Calculated properties

r2SCAN+rVV10 run on Si(100)-(2×1):H with one H per dimer atom, etch step (*Si)2(*SiH)Si(NH2) + H2O(g) → (*Si)2Si(NH2)(OH) + *SiH2 (H2O breaking the Si-Si dimer bond), 1.18 nm² cell (remark: this method missed its lab check on barriers) finished: activation barrier (from the adsorbed state) = 1.33 eV, transition-state energy (relative to the separated reactants) = 0.97 eV, reverse barrier = 2.01 eV
HSE06-D3(BJ)//r2SCAN+rVV10 with a CCSD(T) cluster correction run on Ge(100)-(2×1):Cl with one Cl per dimer atom, etch step (*Ge)2(*GeCl)GeCl + MeOH(g) → (*Ge)2(*GeCl)Ge(OCH3) + HCl(g) (MeOH replacing Cl), 1.28 nm² cell (remark: r2SCAN+rVV10 missed its lab check on barriers; the saddle may be that of another motion) finished: activation barrier (from the adsorbed state) = 0.66 eV, transition-state energy (relative to the separated reactants) = 0.36 eV, reverse barrier (from the adsorbed products) = 0.18 eV, overall barrier (largest rise from any state to a later one, desorption included) = 0.72 eV
HSE06-D3(BJ)//r2SCAN+rVV10 with a CCSD(T) cluster correction run on β-Si3N4(0001) with respective NH2 and NH surface densities of 6.0 and 6.0 nm⁻², reaction N-SiH2(NEt2)* + NH2 → N-SiH(NEt2)* + NH3 (hydrogen abstraction by a radical; following N-H* + SiH2(NEt2)2 → N-SiH2(NEt2)* + HNEt2; the grafted Si is bonded to one NH of the surface), 1.50 nm² cell (remark: not checked against measurements) finished: activation barrier (from the adsorbed state) = 0.19 eV, transition-state energy (relative to the separated reactants) = -0.02 eV, reverse barrier (from the adsorbed products) = 1.03 eV, overall barrier (largest rise from any state to a later one, desorption included) = 0.29 eV
rev-vdW-DF2//r2SCAN+rVV10 run on Ru(0001) with a terrace Cl coverage of 1.0 nm⁻², etch step *RuO + *Cl → RuOCl(g) (the Ru is an adatom, and takes Cl from the terrace), 1.01 nm² cell (remark: not checked against measurements; a higher saddle may lie on the way) finished: activation barrier = 0.43 eV, reverse barrier (from the adsorbed products) = 0.46 eV